DFT results

DFT-PBEsol gives Ba2CdS3 (space group Pnma, No. 62) a harmonic mean of the directional hole effective masses of 0.685 m_e. DFT (LDA) gives ordered Sc0.5Al0.5N (space group Pca21, No. 29) a harmonic mean of the directional hole effective masses of 0.728 m_e. rev-vdW-DF2 gives SbSe2 (space group C2, No. 5) a harmonic mean of the directional hole effective masses of 0.191 m_e. mBJ predicts that Ba2TlNbO6 (space group R-3, No. 148) (under uniaxial strain of +0.8% in the [0001] direction) (remark: doubtful) has a harmonic mean of the directional hole effective masses of 0.761 m_e. MS-PBEl predicts that Pb2CaB6O12 (space group R-3, No. 148) ((0001) in-plane biaxial strain of -2.25%, no out-of-plane cell relaxation) has a harmonic mean of the directional hole effective masses of 1.491 m_e. rev-vdW-DF2 gives H3PO4 (space group Cm) (remark: doubtful) a harmonic mean of the directional hole effective masses of 2.801 m_e. DFT-PBEsol predicts that KLaHfTiO6 (space group F-43m) (remark: doubtful) has a harmonic mean of the directional hole effective masses of 1.303 m_e. DFT-r2SCAN predicts that La4Ta2O11 (space group P-1, No. 2) (remark: doubtful) has a harmonic mean of the directional hole effective masses of 2.659 m_e. DFT (LDA) gives ordered K0.5Na0.5Zn0.5Cd0.5Sb0.5P0.5 (space group P3m1, No. 156) (remark: doubtful: the gap is so narrow that the bands may be inverted) a harmonic mean of the directional hole effective masses of 0.112 m_e. DFT-r2SCAN predicts that CdI3 (space group C2, No. 5) ((100) in-plane biaxial strain of +2.4%, no out-of-plane cell relaxation) has a harmonic mean of the directional hole effective masses of 1.673 m_e, a median of the energy distribution of optical transitions of 5.354 eV, an E_strain of 1.393 meV per atom and an average in-plane stress (tensile positive) of 0.267 GPa. DFT-PBEsol predicts that a sheet of In3GaTe4 has a harmonic mean of the directional hole effective masses of 3.226 m_e. DFT-r2SCAN gives SrPb2Se3 (space group Immm, No. 71) a harmonic mean of the directional hole effective masses of 0.271 m_e.